DFT results

MoReS2Se2 (Cm), sheet, 2 layers
functional: PBE+D3(BJ)
N(E) within ~0.2 eV of E_F: 0.444 states/eV per atom